Computed values

When the (110) facet of MgZrPtPd intermetallic (F-43m) (11.4 Å thick film) is calculated with DFT-r2SCAN, the work function is 3.96 eV.